DFT results

formula  symmetry  system  theory  result  experiment
orthorhombic Rh5CuAl6  Cmmm  -  PBEsol  θD^el 413.9 K  -
cubic La6InSe8  Fm-3m  -  PBEsol+U+SOC  theoretical energy gap 0.00 eV  -
rhombohedral ZnTiO3 (zinc metatitanate)  R32  -  HSE06  theoretical energy gap 3.87 eV  ZnTiO3 (R-3): band gap = 3.06 eV
orthorhombic MgCu2SiSe4  Pmn21  biaxially strained by +1.5% in the (010) plane  LMBJ  theoretical minimum direct energy gap 1.571 eV  -